DFT results

PBEsol+U+SOC predicts that hexagonal U3O8 (remark: doubtful: the moment doesn't fit the electron count, so bands are partly filled on this k-mesh) has a largest on-site spin moment of 0.414 μ_B and a largest orbital moment magnitude on any atom of 1.252 μ_B.
r²SCAN predicts that Mo substituting for Si in Cu2HgSiS4 (space group Pmn21) (1 in 4) (remark: doubtful) has a largest on-site spin moment of 1.207 μ_B.